* Mn transport along the Σ11 (332)/[11̄0] symmetric tilt grain boundary in face-centred cubic Cu: r2SCAN (remark: this method missed its lab check) Q ∥ [11̄0] (incl. any defect formation) 1.19 eV, Q ∥ [113̄] (incl. any defect formation) 1.84 eV
* zinc-blende indium antimonide in F4̄3m, No. 216, Liᵢ, at the chemical-potential limit giving the lowest formation energy, Δμ(Li) = -0.84 eV (elemental reference): r2SCAN+rVV10 with HSE06 band edges + a hydrogenic model with r2SCAN's band mass (remark: an unsure finite-size correction; a lower state may be missing; not checked against measurements) formation energy (charge 0, Fermi level at VBM) 0.05 eV